{"formula": "3C-SiC", "case": "As at the Si position, +1 charge state, 1 × 10²⁰ defects per cm³, excluding phonon scattering by free carriers", "xc": "r2SCAN + T-matrix and Boltzmann transport", "remark": "this method missed its lab check on dopants that give free carriers; the defect's scattering is probably a little low; may not be converged in the phonon mesh", "lattice thermal conductivity at 300 K (free paths limited by boundaries to 20 nm) [W/(m K)]": 31.1, "lattice thermal conductivity at 300 K (free paths limited by boundaries to 100 nm) [W/(m K)]": 70.5, "lattice thermal conductivity at 300 K (free paths limited by boundaries to 1000 nm) [W/(m K)]": 126}